## LaPdAgAl2 [P4/nmm]
DFT-r2SCAN results
La-site Vzz: 2.59 ×10²¹ V/m²
(Vxx − Vyy)/Vzz at the La site: 0.00
La quadrupolar coupling constant CQ (absolute value): 12.9 MHz
highest pure quadrupole resonance frequency of lanthanum: 2.77 MHz
Pd-site Vzz: 2.88 ×10²¹ V/m²
(Vxx − Vyy)/Vzz at the Pd site: 0.00

## Al2 Au8 In1 [C2/m, monoclinic]
DFT-r2SCAN results
worst-axis ρ0λ: 16.6 ×10⁻¹⁶ Ω m²

## Co2 N4 Sr5 [P4/ncc, tetragonal]
DFT-r2SCAN results
mean combined spin moment of each Co atom and the polarization it induces: 2 μ_B

## Br9 Cr2 Cs3 Tl1 [P-3m1, trigonal]
r2SCAN+U+rVV10 results
N(EF) with SOC: 0.07 per eV per atom

## Cr3 Ru2 V4 [P-3m1, trigonal]
DFT-r2SCAN results
nearest-neighbour V–Ru distance: 2.56 Å
nearest-neighbour V–Cr distance: 2.57 Å

## Co2 Ge1 O3 [P-1, triclinic]
DFT-HSE06 results
calculated minimum direct energy gap: 2.69 eV

## C12H12Cl2CuN2O10 [P-1, triclinic]
r2SCAN+rVV10 results
depth of the other spin channel's band edge below the valence band maximum: 0.13 eV
absolute difference between majority- and minority-spin CBM energies: 0.78 eV

## Ag1 Ir1 Zn2 [P4/mmm, tetragonal]
DFT-r2SCAN results
average QTAIM charge of Ir: -0.86 e
average QTAIM charge of Ag: -0.13 e
average QTAIM charge of Zn: 0.49 e

## C2H8NBr [P21/m]
r2SCAN+rVV10 results
carbon 2p occupation number per atom: 3.1
band center ε_2p − E_VBM of occupied C states: -4.52 eV
hydrogen 1s occupation number per atom: 0.6
band center ε_1s − E_VBM of occupied H states: -5.50 eV
nitrogen 2p occupation number per atom: 3.9
band center ε_2p − E_VBM of occupied N states: -7.50 eV

## Cl6 I1 Se6 W1 [P-1, triclinic]
r2SCAN+U+rVV10 results
second-order elastic constant C11: 32.4 GPa
second-order elastic constant C12: 8.9 GPa
second-order elastic constant C13: 13.5 GPa
second-order elastic constant C22: 24.8 GPa
second-order elastic constant C23: 11.6 GPa
second-order elastic constant C33: 28.8 GPa

## Ba3CoTa2O9 [P-3m1]
r2SCAN+U results
absolute value of the spin moment μS at the Co site (SOC included): 2.65 μ_B

## Cs4 Pb1 Sn1 Zn2 [Amm2, orthorhombic]
DFT-r2SCAN results
energy separation between the two highest valence bands: 0.43 eV

## Ge7 Ni12 Sc2 [P-6, hexagonal]
DFT-r2SCAN results
average Bader volume of Sc: 11.0 Å^3
average Bader volume of Ni: 12.2 Å^3
average Bader volume of Ge: 14.9 Å^3

## Sc5Mg2 [I4/mmm]
DFT-r2SCAN results
K0: 51 GPa

## Cu1 Ni1 Y1 [Pmma, orthorhombic]
DFT-r2SCAN results
worst-axis ρ0λ: 17.0 ×10⁻¹⁶ Ω m²

## MoNi12Sb3 [P4/mmm]
DFT-r2SCAN results
formation energy from the elements: -0.05 eV/atom

## At1 Bi1 Ra1 Sr1 [R3m, rhombohedral]
r2SCAN+rVV10 results
nearest-neighbour Sr–Bi distance: 3.34 Å
nearest-neighbour Ra–Bi distance: 3.53 Å
nearest-neighbour Sr–At distance: 3.69 Å

## Ba5 Cu2 [C2/c, monoclinic]
DFT-r2SCAN results
average QTAIM charge of Ba: 0.66 e
average QTAIM charge of Cu: -1.65 e

## half-Heusler TaRuSb
DFT-r2SCAN results
energy separation between the two highest valence bands: 0.00 eV

## C11H13NO3S [P-1, triclinic]
r2SCAN+rVV10 results
energy above the hull (EAH): 198 meV atom⁻¹
cohesive energy of the solid: 4.78 eV/atom
density ρ: 1.51 g cm⁻³

## Ag1 Cu2 Ge1 S4 [I-42m, tetragonal]
DFT-r2SCAN results
ħω_p (intraband, unscreened): 2.49 eV
smallest eigenvalue of the unscreened plasma frequency tensor: 2.33 eV
lowest bulk plasmon energy: 1.32 eV
width of the transparency window above the plasmon: 0.00 eV
solar-weighted absorptance of an optically thick sample: 72 %
visible light transmittance of a 10 nm film: 80 %

## Ba1 F12 Hg3 Na4 [Im-3, cubic]
DFT-r2SCAN results
electron band mass: 0.72 m0

## La1 Sr3 Te8 Y3 [R-3m, rhombohedral]
r2SCAN+rVV10 results
ħω_p (intraband, unscreened): 2.87 eV
smallest eigenvalue of the unscreened plasma frequency tensor: 2.59 eV
lowest bulk plasmon energy: 1.17 eV
width of the transparency window above the plasmon: 1.21 eV
solar-weighted absorptance of an optically thick sample: 72 %
visible light transmittance of a 10 nm film: 79 %

## La2 Na3 Pu1 Te6 [C2/m, monoclinic]
r2SCAN+rVV10 results
electron band mass: 22.00 m0